First-principles data

ordered BaZr0.5Ti0.5O3 (P4mm, tetragonal), point defect Vac_O (q = 0) (next to 2 Zr), 40 atoms per supercell; HSE06 hybrid DFT; computed gap between filled and empty levels 0.000 eV
In6AlAs7 (P1), Ga substituting for In (site 2 of 6), 1 in 12; DFT-LDA; computed gap between filled and empty levels 0.040 eV